Task: estimate the HSE06 result for monoclinic C1 K1 N5 O2 (#9) ((001) plane strained biaxially by -0.5%).
Answer: largest C–ligand distance in the first coordination shell 1.422 angstrom and strain component in the direction normal to (001) 0.467 %

Task: estimate the PBEsol+DMFT result for HfTa2Fe3 (P4/mmm).
Answer: largest persistent d-electron local moment in the paramagnet 0.759 μ_B, max. instantaneous d moment 1.820 μ_B and effective mass enhancement 1.884

Task: estimate the HSE06+D3 result for trigonal Pt1 S6 Se2 Zr3 (#156).
Answer: lattice parameter a 3.658 angstrom, cell parameter along the c axis 23.96 angstrom, D_calc 4.899 g cm⁻³, mean nearest-neighbour distance 2.533 angstrom, shortest Se nearest-neighbour distance 2.474 angstrom and largest Se–ligand distance in the first coordination shell 2.670 angstrom

Q: What does r2SCAN give for tetragonal Al4 Ni5 W1 (#123)?
A: The E_form is -0.51 eV/atom.

Q: What does AM05 give for monoclinic Ge1 O5 Sc2 (#15) (under uniaxial strain of +2% in the [010] direction, other dimensions fixed) (remark: doubtful)?
A: The directionally averaged hole effective mass (harmonic mean) is 2.786 m0.

Q: What does PBEsol give for monoclinic Ba2 O5 Sc2 (#14)?
A: The optical transition energy (median) is 7.713 eV.

Q: What does LDA give for GePbC (I-4m2) (remark: doubtful: it includes the strain energy of another functional's geometry)?
A: The E_form is 0.99 eV/atom.

Q: What does rVV10 give for triclinic C6H12AgN2O8 (#2)?
A: The atomic volume is 9.2 Å^3/atom.

Task: estimate the MACE-MPA-0 (machine-learned potential) result for monoclinic Os1 V10 (#12).
Answer: incompressibility 216 GPa

Task: estimate the r2SCAN result for tetragonal La4 Mg1 Sr1 (#123).
Answer: atomic volume 38.0 Å^3/atom

Task: estimate the MACE-MPA-0 (machine-learned potential) result for cubic Ga1 Nb4 O8 (#216).
Answer: E_form -2.25 eV/atom

Q: What does optPBE-vdW give for trigonal Ba1 O6 Rh1 W1 (#149)?
A: The E_form is -2.13 eV/atom.